ilmenite-type magnesium metasilicate (-4.5% axial strain along [1-100] at fixed cross-section) was studied in AK13, where its CBM effective mass equals 0.48 m₀.

Within DFT-r2SCAN, tetragonal Mo8Pd (I4/mmm, No. 139) is found to have a C33 of 422.5 GPa, a C44 of 75.65 GPa, a VRH Poisson's ratio of 0.355, a speed of sound (longitudinal, polycrystalline) of 5.922 km s⁻¹, a transverse elastic wave velocity in the polycrystal of 2.811 km s⁻¹ and a θD from elastic constants of 376.4 K.